Simulation summary

- monoclinic Cd1 O2 Zn1 [Cm], biaxial ε∥ = -3%, (001) plane: MACE-MPA-0 (machine-learned potential) strain energy per atom 9.847 meV atom⁻¹, mean biaxial stress (tension positive) -3.683 GPa
- trigonal Al3 Ga1 N4 [P3m1], uniaxial strain ∥ [0001]: +0.8%: WC strain energy per atom 0.721 meV atom⁻¹, σ (uniaxial, tension positive) 2.660 GPa
- EuIn2As2 [P63/mmc], +1% uniaxial strain along [1-100]: MACE-MPA-0 (machine-learned potential) strain energy per atom 0.552 meV atom⁻¹, σ (uniaxial, tension positive) 0.617 GPa
- Al3NPAs [P3m1], +0.75% uniaxial strain along [0001]: MACE-MPA-0 (machine-learned potential) strain energy per atom 0.532 meV atom⁻¹, σ (uniaxial, tension positive) 1.271 GPa